DFT results

We ran r²SCAN+rVV10 on TiO2-terminated tetragonal SrTiO3(001), initially clean, with 5.0 HF nm⁻² adsorbed (1.21 nm² supercell) (remark: a rebuilt layer, which a real surface needn't reach) and found that its average Bader charge before modification on lifted surface O bonded to 1 added H is -1.25 e, its post-modification mean Bader charge, lifted surface O bonded to 1 added H is -1.20 e, its O–Ti bond length before modification, averaged over the intact back bonds of raised surface O bonded to 1 added H is 2.049 Å and its mean bond length after surface treatment for the retained back bonds to titanium of a lifted surface oxygen atom binding 1 added H is 1.896 Å.
When initially bare (111)-oriented Cu2O after a surface uptake of 7.3 × 10¹⁴ HCl/cm² (1.24 nm² supercell) is calculated with r²SCAN+rVV10 (remark: a rebuilt layer, which a real surface needn't reach), the mean Bader charge before modification of surface Cu bonded to 1 Cl of the added atoms is 0.46 e, the final-state mean Bader charge of surface copper bonded to 1 added Cl is 0.54 e, the mean length of the intact back bonds to Cu, O before the modification (surface Cu bonded to 1 Cl of the added atoms) is 2.400 Å and the mean length of the intact back bonds to Cu, O after the modification (surface Cu bonded to 1 Cl of the added atoms) is 2.452 Å.
When α-quartz SiO2 (0001) carrying 9.7 F/nm² and an adsorbed HF coverage of 2.8 per nm² (1.44 nm² supercell) is calculated with r²SCAN+rVV10 (remark: a rebuilt layer, which a real surface needn't reach), the average Bader charge before modification on lifted surface O bonded to 1 added H is -1.68 e, the post-modification mean Bader charge, lifted surface O bonded to 1 added H is -1.48 e, the O–Si bond length before modification, averaged over the intact back bonds of raised surface O bonded to 1 added H is 1.611 Å and the mean bond length after surface treatment for the retained back bonds to silicon of a lifted surface oxygen atom binding 1 added H is 1.598 Å.
We ran r²SCAN+rVV10 on initially clean NbN(100) after adsorption of 15.5 H atoms per nm² (0.78 nm² supercell) (remark: a rebuilt layer, which a real surface needn't reach) and found that its average Bader charge before modification on lifted surface N bonded to 3 added H is -1.72 e, its post-modification mean Bader charge, lifted surface N bonded to 3 added H is -1.18 e, its N–Nb bond length before modification, averaged over the intact back bonds of raised surface N bonded to 3 added H is 2.234 Å and its mean bond length after surface treatment for the retained back bonds to niobium of a lifted surface nitrogen atom binding 3 added H is 2.306 Å.